Calculated properties

HSE06 on r2SCAN geometries predicts that the O atom (of those within 4 Å) whose 1s level changes most at an O vacancy (charge 0) in amorphous InGaZnO4 (cooled at 3 K/ps) (remark: such values missed their lab check; a learned potential made the glass; some sites may ionize in a larger cell; some sites include a lasting rearrangement of the glass) has an average magnitude of C_Q = e²qQ/h for ¹⁷O across 27 sites of 3.97 MHz, a minimum magnitude of the ¹⁷O quadrupolar coupling constant C_Q over 27 sites of 1.50 MHz, a highest absolute value of C_Q(¹⁷O) across 27 sites of 5.86 MHz, a standard deviation (1σ) of the magnitude of the ¹⁷O quadrupolar coupling constant C_Q over 27 sites of 1.23 MHz, a 3-site mean of the magnitude of C_Q = eQV_zz/h for O-17 bound to 2 Ga and 2 Zn of 2.60 MHz and a size of the quadrupole coupling C_Q of ¹⁷O (mean over the 6 sites where it's bonded to 1 In, 1 Ga and 1 Zn) of 4.55 MHz.